DFT results

In-site As near the HfO₂/InAs(001) interface with indium-terminated InAs, (2 As, 2 O)-coordinated site in InAs, d = 0.9 Å from interface 2, lower cation-terminated (001) face in contact with HfO₂; HISS (remark: one site in one model; shallow levels aren't counted); sole stable charge state within the InAs band gap 2 e
oxygen vacancy (V_O) close to the interface of indium-terminated InAs(001) with Al₂O₃, (1 Al, 2 In)-coordinated site in InAs, d = 0.2 Å from interface 2, lower cation-terminated (001) face in contact with Al₂O₃; r²SCAN (remark: one site in one model; shallow levels aren't counted; includes a wider rearrangement of the stack); sole stable charge state within the InAs band gap 2 e